Calculated properties

monoclinic Sc₄N₂S₃ in C2/m was studied in DFT (r2SCAN), where its total (electronic + ionic) dielectric constant equals 17.6.
Within DFT (PBE), tetragonal potassium acid fluoride is found to have a net magnetic moment μ of 0.00 Bohr magnetons per atom.